Calculated properties

With rev-vdW-DF2, we obtain for Rh(hfac)(CO)2 adsorbed on Rh(211) precovered with 5.6 CH3 per nm² (1.78 nm² cell, hfac: hexafluoroacetylacetonate) (remark: this method missed its lab check on clean surfaces) a chemisorption or physisorption energy (negative if bound) of -1.87 eV and an E_ads − E_ads(clean surface), positive if weaker of 2.02 eV. Calculations on the homogeneous gas reaction Ga(CH3)3 + NH2 → Ga(CH2)(CH3)2 + NH3 (abstraction route) with transition-state theory with Eckart tunneling on ωB97M-V//ωB97X-D3(BJ) yield a log10 P_rxn (per collision, T = 100 °C, high-pressure limit) of -6.6, a log10 P_rxn (per collision, T = 200 °C, high-pressure limit) of -6.1, a log10 P_rxn (per collision, T = 300 °C, high-pressure limit) of -5.8 and a log10 P_rxn (per collision, T = 400 °C, high-pressure limit) of -5.5. With DD-r²SCAN, we obtain for a substitutional Zr impurity at the Al site next to a substitutional F impurity at the O site in α-Al2O3 (minimum-energy configuration at every charge state) (remark: the spin is unsure; not checked against measurements) a relaxation volume ΔV_rel of the 0 charge state of 16.1 Å^3, a strain derivative of the formation energy in charge state 0 under tensile biaxial strain in the (001) plane of -327 meV/%, a strain sensitivity of the defect formation energy under [100] uniaxial tensile stress, signed minimum over orientations (q = 0) of -200 meV/% and a rate of change of the formation energy with uniaxial-stress tensile strain along [100], q = 0, highest value over orientations of -73 meV/%. Calculations on one impact of a neutral 25 eV Ar atom on α-cristobalite SiO2(101) with 4.9 single silanols per nm², after adding 4.9 HCl per nm² (incident along the normal, on a line that passes 1.69 Å from H 0.7 Å above the top and 1.79 Å from O at the top, slab at 0 K, depths below the host's highest atom, negative above it) with r²SCAN molecular dynamics (remark: one trajectory, not a mean) yield a slab kinetic energy at 317.8 fs of 4.92 eV and a slab kinetic energy at 522.2 fs of 2.61 eV. Calculations on the reaction CH2CHNCH2* → CH2CHNCH* + H* on Al-terminated NiAl(100) with rev-vdW-DF2 (remark: this method missed its lab check) yield an intrinsic activation energy of the surface step, from the adsorbed reactant of 1.01 eV and a transition-state energy referenced to the vapor-phase reactant of -2.39 eV. Calculations on a substitutional Ti impurity at the Hf site in ferroelectric orthorhombic HfO2 (charge -2, spin 1, about C1 symmetry, nucleus: O with 2 Hf at 2.03 to 2.04 Å and 1 Ti at 2.15 Å, 2.15 Å from the atom with the most spin) with DFT-HSE06 (remark: the electron may be partly the host's own) yield an isotropic ¹⁷O HFCC of 3.63 MHz, an A_dip(¹⁷O) (A∥ = A_iso + 2A_dip) of 0.29 MHz, an atomic spin population (Voronoi partitioning) of 0.033 electrons, a spin-up minus spin-down s occupation in the atom's PAW sphere of -0.001 electrons and a p-orbital spin population in the atom's PAW sphere of -0.003 electrons. Calculations on the recoil ejection of O from the surface of TiN(100) slab, bare before N was replaced by 2 O at 5.6 per nm² (O recoil perpendicular to and away from the surface, site 2.09 Å below the outermost atom, 4 O–Ti surface bonds, cell area 0.71 nm², 0 K) with DFT-r2SCAN yield a pre-kick mean O-Ti bond length to the surface of 2.09 Å, a q_Bader of the kicked O (before the kick) of -1.31 e and an avg. Bader charge (bonded Ti neighbors, pre-kick) of 1.81 e. Calculations on an ordered alloy with Sn substituting for 1 of 8 In atoms in InP (F-43m) (neutral In7SnP8 supercell, space group F-43m, uniaxial tension along [111], all other stress components relaxed) with HSE06 on r²SCAN geometries (remark: on a coarse k-mesh that may miss the band edges) yield a band gap at the r2SCAN peak stress (highest occupied to lowest unoccupied level, zero if the solute adds carriers) of 0.00 eV. Calculations on Zn_Ta substitutional defect in amorphous TaN (mean value over the sites sampled) with DFT-r2SCAN (remark: not checked against measurements; a learned potential made the glass; only 1 site gave a value; sites were chosen for an easy hop of the host's atom) yield a binding energy with an adjacent tantalum vacancy, positive when binding is favorable of 0.30 eV. With DFT-r2SCAN, we obtain for a Zn atom (bonded to 4 O; 3.65 Å from the defect) at an O vacancy holding two H (charge +2; as one H on metal and a hydroxyl; the missing O was bonded to 4 Zn; nearest metals Zn at 1.7 Å, Zn at 2.0 Å, Zn at 2.2 Å, Zn at 2.6 Å and In at 3.1 Å) in amorphous In-Zn oxide (In:Zn = 1:5) (remark: not checked against measurements; a learned potential made the glass; includes a lasting rearrangement of the glass; without the cell's charged background, about 0.2 eV higher per unit of positive charge; with the core hole its sign may differ) an initial-state ΔBE(Zn 1s) vs. the Zn mean in the defect-free film of -0.02 eV and an initial-state ΔBE(Zn 1s) vs. the same atom without the defect of 0.14 eV. With r²SCAN on r²SCAN+rVV10 geometries, we obtain for the reaction Si-O + H2 → Si-H + H-O of one molecule with one Si-O bond in a-MgSiO3 (one reaction site chosen for a low transition state: 1.65 Å bond, attacked Si 4-fold coordinated by O, leaving O linked to 1 Si and 2 Mg, making angles of 93° and 113° with the bond) (remark: the same calculation in r2SCAN+rVV10 missed its lab check on reaction energies; a learned potential made the glass; other bonds change too; the search is unsure in glasses with a metal) a ΔE_rxn (vs. free molecule + empty glass, negative = favourable) of 1.20 eV. Calculations on neutral aqueous hydrolysis of NbO(OH)2–ONbO(OH)2 (a cluster mimicking Nb2O5) at the Nb–O bond (pure-water hydrolysis, 3 explicit water molecules added) with ωB97M-V/SMD//B3LYP-D4 (remark: this method missed its lab check; the change with temperature is unreliable; the metal has fewer neighbors than in many solids, so may react far more easily than its film; the metal may hold too few waters; ωB97M-V's barriers on metals are below measured ones; forms with a further bridge, which can be much lower, were left out) yield a Δ‡G at 80 °C (greatest increase from the reactants or any preceding local minimum) of 43.7 kJ/mol, a common logarithm of the transition-state theory (TST) rate per bond per second in pure water at 80 °C of 6.4, a Δ‡G at 160 °C (greatest increase from the reactants or any preceding local minimum) of 45.9 kJ/mol and a common logarithm of the transition-state theory (TST) rate per bond per second in pure water at 160 °C of 7.4. Calculations on an added Cl atom (bonded to 5 Ti at 2.31 to 2.40 Å; 0.8 Å into the electrode from the electrode's outer plane) at Cl on C's site (0.8 Å into the electrode from the electrode's outer plane) in a stack of monoclinic HfO2(001) between Ti3AlC(001) electrodes with DFT-r2SCAN (remark: one small model of the interface; includes a wider rearrangement of the stack; the stack's own moments are left out) yield a Bader partial charge q of chlorine (ground state) of -1.20 e. With r²SCAN on HSE06 geometries, we obtain for a substitutional Os impurity at the Ti site in antiferrodistortive SrTiO3 (charge -1, spin 1/2, about C4h symmetry, nucleus: O with 1 Ti at 1.85 Å, 1 Os at 2.02 Å and 4 Sr at 2.77 to 2.80 Å, 2.02 Å from the atom with the most spin, mean of 2 alike) (remark: some of the distortion may be the host's own) a ¹⁷O CQ of -2.95 MHz and an atomic spin population (Voronoi partitioning) of 0.009 electrons. Calculations on a Zn atom (bonded to 4 O at 1.95 to 2.16 Å) in a-InZnO (In:Zn = 1:3) (quenched, defect-free, sample ID 5) with HSE06 on r²SCAN geometries (remark: such values missed their lab check; a learned potential made the glass) yield a ⁶⁷Zn C_Q of 26.3 MHz. Calculations on peracetic acid oxidation of the Ge-H bond of the germanium model cluster Ge(GeH3)F2-H in water (multistep oxidation in 1 M etchant with 3 extra explicit solvent waters) with ωB97M-V/SMD//B3LYP-D4 (remark: this method missed its lab check; the change with temperature is unreliable; probably too high, as this functional overestimates saddles with a long O-O bond; ωB97M-V's barriers for Ge and SiGe are far above those from measured etch rates) yield a Δ‡G at 80 °C (greatest increase from the reactants or any preceding local minimum) of 137.2 kJ/mol and a log10(k_Eyring/s⁻¹) per bond at 80 °C with 1 mol/L etchant of -7.4. With DFT-HSE06, we obtain for V_N near the Si4O5N2/Si(001) interface (z = 3.0 Å into a-Si4O5N2 (z = 0 at interface 2), bonding neighbors: 3 Si) (remark: one site in one model; the defect moves or rebonds away from this site; its rebonding leaves an atom further out short of a bond; this method missed its lab check) an isotropic 29Si hyperfine parameter at the most spin-polarized atom in charge state 0 of -384.3 MHz. Calculations on interstitial P in NiSi (Pnma) (P kicks out one Si and occupies its site, PH3 and H2 partial pressures of 1 bar each, neglecting compound formation) with RPBE on rescaled r²SCAN geometries (remark: not checked against measurements; the lowest interstitial has a host atom off its site, which may take a high barrier to reach; in the undisturbed crystal it would dissolve less, bind to vacancies much more strongly and perhaps move faster) yield a log₁₀ solubility of P (P/host atomic ratio) at 100 °C of -34.6, a log₁₀ solubility of P (P/host atomic ratio) at 400 °C of -18.8 and a log₁₀ solubility of P (P/host atomic ratio) at 800 °C of -11.3. Calculations on the reaction Si2H6* → SiH3SiH2* + H* on Si-terminated C54-TiSi2(111) precovered with 5.9 I per nm² (1.36 nm² cell) with harmonic transition-state theory on rev-vdW-DF2 (remark: this method missed its lab check on clean surfaces' barriers; the surface itself rearranges; the layer rearranges into a higher form than its reference, and a lower one may exist; the layer has a lower arrangement that the search missed) yield a log10 of the backward rate constant in site⁻¹ s⁻¹ at 300 °C and unit coverages of 6.6. With r²SCAN with HSE06 band edges, we obtain for W on Ba's site in rhombohedral BaTiO3 (R3m) (remark: such peaks were too low in GaN) a vertical emission energy for radiative hole capture by the +3 state of 2.09 eV. With RPBE//r²SCAN+rVV10, we obtain for the reaction AsH3(g) + Cl* → AsH2* + HCl(g) (exchange with a surface group; the molecule's H atom bonds to the surface group's Cl atom, and the rest of the molecule stays on the surface) at a surface Ga atom on otherwise bare GaSb(110) (adjacent Sb-H group, surface supercell of 1.58 nm²) (remark: not checked against measurements) an activation barrier from the adsorbed state of 0.71 eV, a transition-state energy relative to the separated reactants of 0.59 eV, an Ea,rev (from adsorbed products) of 0.05 eV and a ΔE‡_overall, largest rise from any state to a subsequent one, desorption step included of 0.71 eV. Calculations on the reaction HCOOH* → CHOH* + O* on Mo(321) precovered with 6.3 Br per nm² (1.11 nm² cell) with RPBE//rev-vdW-DF2 (remark: the reactant is unbound in this method, so this means little) yield an intrinsic activation energy of the surface step, from the adsorbed reactant of 0.38 eV. With RPBE on r²SCAN geometries, we obtain for Zr interstitial in a-TiB2 (initially placed in the largest voids and relaxed, averaged over sites) (remark: not checked against measurements; a learned potential made the glass; the glass settled further at some sites; an estimate, as the glass settled further at some sites) an insertion energy relative to bulk Zr of -1.30 eV. With r²SCAN+rVV10//rev-vdW-DF2, we obtain for the reaction cyclo[CCCHCHCH]* → CHCHCHCC* on Hf/N-terminated HfN(100) (remark: the same calculation in rev-vdW-DF2 missed its lab check; the saddle has no imaginary mode on a rigid slab; the barrier may be too low, as DFT didn't follow the whole path) an intrinsic activation energy of the surface step, from the adsorbed reactant of 1.28 eV.